Computed values

Q: What does DFT-PBE give for O₄TiV (space group I-4m2, #119)?
A: The E_f is -2.68 eV/atom.

Task: estimate the DFT (LDA) result for MnPS₃ (space group C2/m, #12) (remark: doubtful: it includes the strain energy of another functional's geometry).
Answer: E_f -0.36 eV/atom

Task: estimate the DFT-PBEsol result for AuNi₂ (space group I4/mmm, #139).
Answer: E_f 0.10 eV/atom

Q: What does MACE-MPA-0 (machine-learned potential) give for H₂KNaTe₂ (space group Pm, #6)?
A: The E_f is -0.48 eV/atom.

Q: What does optB88-vdW give for Re₂S₃Se (space group P-3m1, #164) (remark: doubtful: it includes the strain energy of another functional's geometry)?
A: The E_f is -0.37 eV/atom.

Q: What does DFT (LDA) give for HfO₈Ti₂W (space group C222, #21) (remark: doubtful: it includes the strain energy of another functional's geometry)?
A: The E_f is -3.17 eV/atom.

Q: What does PET-OMat-S+D3(BJ) (machine-learned potential) give for In₄SSeTe₂ (space group P3m1, #156)?
A: The E_f is -0.38 eV/atom.

Task: estimate the DFT-PBE result for Cr₇Si₂Tm₃ (space group P6₃/mmc, #194).
Answer: E_f -0.02 eV/atom

Task: estimate the DFT-PBE result for C₃PbSi₃Sn (space group R3m, #160) (remark: doubtful: it includes the strain energy of another functional's geometry).
Answer: E_f 0.01 eV/atom

Task: estimate the PET-OMat-S (machine-learned potential) result for CoFe₃Ni₅Pt₃ (space group Pmmm, #47).
Answer: E_f -0.14 eV/atom

Task: estimate the PBE+U result for Eu3In3Bi4 (space group I-43d).
Answer: E_f -0.42 eV/atom

Q: What does DFT-PBEsol give for O₈Si₃Ti (space group C2, #5)?
A: The E_f is -2.81 eV/atom.

Task: estimate the PBE+U result for Co₂F₈Y (space group I-42m, #121).
Answer: E_f -3.02 eV/atom

Q: What does DFT (LDA) give for MnOsVZr (space group F-43m, #216) (remark: doubtful: it includes the strain energy of another functional's geometry)?
A: The E_f is -0.17 eV/atom.

Task: estimate the DFT-PBEsol result for KSe3I (space group R3m).
Answer: E_f -0.32 eV/atom

Q: What does DFT-r2SCAN give for AgCuIrPt (space group P3m1, #156) (remark: doubtful: it includes the strain energy of another functional's geometry)?
A: The E_f is 0.15 eV/atom.

Q: What does DFT-PBE give for ZrSnO4 (space group P-4m2)?
A: The E_f is -2.45 eV/atom.

Q: What does DFT (LDA) give for GeSSe (space group P2₁/m, #11) (remark: doubtful: it includes the strain energy of another functional's geometry)?
A: The E_f is -0.24 eV/atom.

Q: What does PET-OMAD-S (machine-learned potential) give for C₃HfSi₂ (space group Cmc2₁, #36)?
A: The E_f is -0.18 eV/atom.

Q: What does DFT-PBEsol give for Li₂NbSe₂ (space group P-4m2, #115)?
A: The E_f is -0.57 eV/atom.

Q: What does DFT-r2SCAN give for CO₂ (space group P4₂/mnm, #136)?
A: The E_f is 0.13 eV/atom.

Q: What does DFT-PBEsol give for MoN₄Nb₂Zr (space group P-3m1, #164)?
A: The E_f is -1.12 eV/atom.

Task: estimate the r²SCAN+D3(BJ) result for Al₇As₆P (space group R3, #146).
Answer: E_f -0.62 eV/atom

Task: estimate the DFT-PBE result for HfO₆Pb₂Ti (space group P4/mmm, #123).
Answer: E_f -2.36 eV/atom

Q: What does PET-OMAD-S (machine-learned potential) give for Si₄Ti₃V (space group Pmmm, #47)?
A: The E_f is -0.55 eV/atom.

Q: What does DFT-PBE give for FeMnNi₆ (space group P4/mmm, #123)?
A: The E_f is -0.11 eV/atom.

Task: estimate the DFT-PBEsol result for K10N3I (space group P-6m2).
Answer: E_f 0.17 eV/atom

Task: estimate the DFT (LDA) result for MnVC2 (space group P-6m2).
Answer: E_f -0.17 eV/atom

Task: estimate the DFT-PBE result for NiCr2Mn2Ge4 (space group Cmce).
Answer: E_f 0.12 eV/atom

Task: estimate the DFT (LDA) result for HfTe₈VZr₂ (space group P3m1, #156).
Answer: E_f -0.72 eV/atom

Task: estimate the DFT-r2SCAN result for Al₂Ir (space group I4/mmm, #139).
Answer: E_f -0.78 eV/atom

Task: estimate the PET-OMat-S (machine-learned potential) result for Co₆TaW (space group P-6m2, #187).
Answer: E_f -0.18 eV/atom